Calculations on defect complex of C_O and H near the interface of amorphous HfO$_2$ on amorphous In$_2$O$_3$ (2.3 Å into the amorphous In2O3 from interface 1) with TASK (remark: one site in one model; shallow levels aren't counted; the passivant doesn't stay bonded at the defect; includes a wider rearrangement of the stack; its depth differs with its charge) yield a thermodynamically stable charge state for all Fermi levels in the gap of amorphous In$_2$O$_3$ of 7 e.